Computed values

Task: estimate the PBEsol+DMFT result for Ni3Pd3AgBi [Amm2].
Answer: largest lasting moment of a d shell in the paramagnet 0.583 μB, largest instantaneous moment of a d shell 1.028 μB and mass enhancement of the quasiparticles 3.006

Q: What does PBEsol+DMFT give for vanadium nickel silicide (VNi2Si3) [P-4m2]?
A: The largest lasting moment of a d shell in the paramagnet is 0.585 μB and the largest instantaneous moment of a d shell is 1.977 μB.

Task: estimate the PBEsol+DMFT result for a La-for-vanadium substitution in 1T-VSe2 (1 out of 9).
Answer: largest lasting moment of a d shell in the paramagnet 1.065 μB and largest instantaneous moment of a d shell 2.107 μB

Task: estimate the PBEsol+DMFT result for V2Ni10AsP [I4/mmm].
Answer: largest lasting moment of a d shell in the paramagnet 0.958 μB, largest instantaneous moment of a d shell 2.075 μB and mass enhancement of the quasiparticles 1.707

Q: What does PBEsol+DMFT give for intermetallic Sc3RuGa2Zn3 [P-62m]?
A: The largest lasting moment of a d shell in the paramagnet is 0.084 μB, the largest instantaneous moment of a d shell is 1.394 μB and the mass enhancement of the quasiparticles is 1.031.

Task: estimate the PBEsol+DMFT result for a Cu-for-Mn substitution in intermetallic MgMnSn4 [Fmmm] (1 out of 4).
Answer: largest lasting moment of a d shell in the paramagnet 0.998 μB and largest instantaneous moment of a d shell 2.302 μB

Task: estimate the PBEsol+DMFT result for a neutral Ca vacancy defect in calcium manganese nickel phosphide (CaMnNiP2) [I-4m2] (25-site supercell).
Answer: largest lasting moment of a d shell in the paramagnet 0.717 μB and largest instantaneous moment of a d shell 2.048 μB

Q: What does PBEsol+DMFT give for a La-for-Y substitution in YMn2PN [Cmcm] (1 out of 6)?
A: The largest lasting moment of a d shell in the paramagnet is 0.956 μB and the largest instantaneous moment of a d shell is 2.194 μB.

Q: What does PBEsol+DMFT give for a Mn-for-Cd substitution (site 2 of 6) in ordered CdS0.875Se0.125 [Pmm2] (1 out of 16)?
A: The largest lasting moment of a d shell in the paramagnet is 4.789 μB and the largest instantaneous moment of a d shell is 4.811 μB.

Task: estimate the PBEsol+DMFT result for Co2Pt2PdNi [P4mm].
Answer: largest lasting moment of a d shell in the paramagnet 1.578 μB and largest instantaneous moment of a d shell 1.892 μB

Q: What does PBEsol+DMFT give for the (001) surface of CoNi2 [Immm] (11.0 Å film)?
A: The largest lasting moment of a d shell in the paramagnet is 1.173 μB, the largest instantaneous moment of a d shell is 1.710 μB and the mass enhancement of the quasiparticles is 2.746.

Q: What does PBEsol+DMFT give for the (111) surface of iron rhodium boride (Fe2Rh6B) [Fm-3m] (13.4 Å thick film)?
A: The largest lasting moment of a d shell in the paramagnet is 2.973 μB and the largest instantaneous moment of a d shell is 3.101 μB.

Q: What does PBEsol+DMFT give for the intermetallic ZrCr2Al4 (101) surface [I4/mmm] (3.9 Å thick film)?
A: The largest lasting moment of a d shell in the paramagnet is 0.358 μB, the largest instantaneous moment of a d shell is 2.015 μB and the mass enhancement of the quasiparticles is 1.258.

Task: estimate the PBEsol+DMFT result for lead iron niobium oxide (Pb2FeNbO6) [Fm-3m].
Answer: largest lasting moment of a d shell in the paramagnet 4.677 μB and largest instantaneous moment of a d shell 4.707 μB

Q: What does PBEsol+DMFT give for a film with its surfaces parallel to the (001) planes of intermetallic MoRu6 (approximately 12 Å thick, {210} in cubic notation)?
A: The largest lasting moment of a d shell in the paramagnet is 0.300 μB, the largest instantaneous moment of a d shell is 1.762 μB and the mass enhancement of the quasiparticles is 1.253.

Task: estimate the PBEsol+DMFT result for an Au-for-Pd substitution in intermetallic Pd2NiZn [Fm-3m] (1 out of 16).
Answer: largest lasting moment of a d shell in the paramagnet 0.827 μB and largest instantaneous moment of a d shell 1.023 μB

Q: What does PBEsol+DMFT give for a sheet of PdTeI2 [P21/m] (1 layer)?
A: The largest lasting moment of a d shell in the paramagnet is 0.000 μB and the largest instantaneous moment of a d shell is 0.712 μB.

Task: estimate the PBEsol+DMFT result for intermetallic TiAu2 [I4/mmm].
Answer: largest lasting moment of a d shell in the paramagnet 0.417 μB, largest instantaneous moment of a d shell 1.686 μB and mass enhancement of the quasiparticles 1.472

Q: What does PBEsol+DMFT give for As substituting for Ge in Mn2Ge [P63/mmc] (8.33% As)?
A: The largest lasting moment of a d shell in the paramagnet is 2.647 μB and the largest instantaneous moment of a d shell is 3.020 μB.

Q: What does PBEsol+DMFT give for a free-standing 2D crystal of CoS2O6F2 [P-3] (layer count 2)?
A: The largest lasting moment of a d shell in the paramagnet is 2.876 μB and the largest instantaneous moment of a d shell is 2.898 μB.

Q: What does PBEsol+DMFT give for a Lu-for-La substitution in NaLaFeWO6 [P2_1] (1 out of 4)?
A: The largest lasting moment of a d shell in the paramagnet is 3.800 μB and the largest instantaneous moment of a d shell is 3.834 μB.

Q: What does PBEsol+DMFT give for intermetallic Ta6FeGa2 [P-62m]?
A: The largest lasting moment of a d shell in the paramagnet is 0.110 μB, the largest instantaneous moment of a d shell is 1.726 μB and the mass enhancement of the quasiparticles is 1.054.

Task: estimate the PBEsol+DMFT result for the Ni2In-type FeNiGe (10-10) surface (10.4 Å thick film) (remark: not the ground state).
Answer: largest lasting moment of a d shell in the paramagnet 2.230 μB and largest instantaneous moment of a d shell 2.565 μB

Task: estimate the PBEsol+DMFT result for manganese iron boride (MnFeB2) [Amm2].
Answer: largest lasting moment of a d shell in the paramagnet 1.474 μB and largest instantaneous moment of a d shell 2.346 μB